First-principles data

When AsBa<sub>2</sub> [No. 139] is calculated with r2SCAN+rVV10, the energy of formation is -1.08 eV/atom.
When F<sub>6</sub>HfNa<sub>2</sub> [No. 2] is calculated with DFT (r2SCAN), the energy above competing phases is 10 meV/atom.
When Cu2BeSiSe4 [I-42m] is calculated with DFT (r2SCAN), the calculated band gap is 1.00 eV.
We ran r2SCAN+rVV10 on GePtTh [No. 216] and found that its energy of formation is -1.05 eV/atom.
We ran PBEsol on SiO2: α-quartz with 2 C and 1 N added, and 2 O removed, in charge state +1, structure a287ac and found that its energy from the start is -0.79 eV.
When Ge<sub>3</sub>In<sub>4</sub>O<sub>14</sub>Ti [No. 4] is calculated with DFT (r2SCAN), the binding energy of a hydrogen-like donor is 6.77 meV, the orbital radius of a hydrogen-like donor is 37.2 Å and the static permittivity that screens a point charge is 28.9.
When rhombohedral CoLaO<sub>3</sub> (element: O, temperature: 1200, vacancies: 2) is calculated with PET-MAD, by classical dynamics, the activation energy of O's diffusion with 2% of its sites empty, in dynamics under a universal potential is 0.11 eV.
When a (010)-oriented surface of AlP<sub>4</sub>Si<sub>3</sub>Tl [No. 8] is calculated with r2SCAN+rVV10, the semilocal ionisation energy is 4.48 eV and the semilocal electron affinity is 3.74 eV.